PBEsol ΔSCF on HSE06 geometries gives a Zn atom (bonded to 3 O at 1.84 to 2.07 Å and 1 N at 1.92 Å; bonded to the added N; 1.9 Å into the amorphous In3GaZn2O8 from the interface) at N on O's site with added H (charge +3; spin moment 1 μB; 1.8 Å into the amorphous In3GaZn2O8 from the interface) in a stack of amorphous HfO2 on amorphous In3GaZn2O8 (remark: atoms' shifts narrowly missed their lab check; one small model of the interface; includes a wider rearrangement of the stack; atoms move off their sites; a lower structure may be missing) an initial-state contribution to the Zn 2p core-level shift relative to the same atom without the defect of 0.85 eV and a final-state relaxation contribution to the Zn 2p BE shift vs. the same atom with no defect of -0.45 eV. r2SCAN ΔSCF predicts that Zn on Si's site next to a vacancy of Si in diamond cubic Si (Fd-3m) (charge 0, atom: Zn with 6 Si at 2.75 Å, part of the defect) (remark: such values missed their lab check, which had only other elements; one k-point can split like atoms by about 0.3 eV) has an initial-state contribution to the Zn 2p core-level shift relative to substitutional Zn on the Si site in charge state -2 of 1.10 eV.